Simulation summary

r2SCAN meta-GGA run on Ba2LuBO2N2 in P4/mmm, (102) surface finished: E_surf = 0.89 J/m²
r2SCAN meta-GGA run on BiTeO4 in Cc finished: r2SCAN high-frequency relative permittivity = 5.27
r2SCAN meta-GGA run on La2AsO2 in P-3m1 finished: rigidity modulus = 32 GPa, E-modulus = 87 GPa
r2SCAN meta-GGA run on PtIn in P6/mmm finished: incompressibility = 139 GPa
r2SCAN meta-GGA run on Co3Ir4 in P63/m finished: formation energy from the elements = 0.04 eV/atom
r2SCAN meta-GGA run on Lu7RhGe4O20 in P1 finished: calculated bandgap = 2.05 eV
r2SCAN meta-GGA run on TiTa4N3 in R-3m finished: formation energy from the elements = -1.18 eV/atom
DFT (PBEsol) run on La2N3H3 in C2/m, compare: mixture finished: GGA-PBEsol bandgap Eg = 2.03 eV